[GGA-PBE] B2 ScIr (111) in Pm-3m, #221: work function = 3.80 eV
[r²SCAN] LiNb2Se4 (0001) in P-3m1, #164: work function = 5.57 eV
[r²SCAN] MoB2P4 (10-10) in P6_3mc, #186: work function = 4.93 eV
[GGA-PBE] CeTa3 (221) in Pm-3m, #221: work function = 3.38 eV
[r²SCAN] Os2TaAl (110) in Fm-3m, #225: work function = 4.79 eV
[r²SCAN] PrAg2Ge2 (101) in I4/mmm, #139: work function = 2.76 eV
[r²SCAN] BaNiGe (101) in Pnma, #62, without spin polarization: work function = 2.16 eV
[GGA-PBE] CsLiZr2S4 (0001) in R-3m, #166: work function = 2.01 eV
[r²SCAN] AcRhSi3 (110) in I4mm, #107: work function = 3.75 eV
[r²SCAN] Ni2InGa2 in P-3m1, (0001) surface, no spin: work function = 3.97 eV
[r²SCAN] Hf2Ge (101) in I4/mcm, #140: work function = 3.49 eV
[r²SCAN+rVV10] WAlB in Cmcm, (010) surface: work function = 3.49 eV